Computed values

At the CCSD(T)//ωB97X-D3(BJ) level, the reaction TaBr5(g) + e⁻ → TaBr4(g) + Br⁻(g) (remark: not checked against measurements) shows a thermochemical threshold energy at 0 K of -0.48 eV. At the r2SCAN-D4//ωB97X-D3(BJ) level, the gas-phase dissociative electron attachment e⁻ + PtCl(CO)2 → PtCl(CO)⁻ + CO (remark: not checked against measurements) shows a thermochemical threshold energy at 0 K of -2.26 eV. According to ωB97M-V//ωB97X-D3(BJ), the production of SH⁻ plus MoCl5 by dissociative attachment of a free electron to vapor-phase MoCl5(SH) (remark: not checked against measurements; far from the other functionals) has a thermochemical threshold energy at 0 K of -1.82 eV. At the B2GP-PLYP-D3(BJ)//ωB97X-D3(BJ) level, the gas-phase dissociative electron attachment e⁻ + SnMe2F2 → SnMe2F⁻ + F (remark: not checked against measurements) shows a thermochemical threshold energy at 0 K of 3.05 eV.